Formula  Symmetry  Method  Result
Hf2ZrNi4P4  I-42m  MACE-MPA-0 (machine-learned potential)  average volume per atom 14.7 Å³ per atom
carbon ditelluride  Cmce, No. 64  rVV10  computed lowest direct band-gap energy E_dir 0.553 eV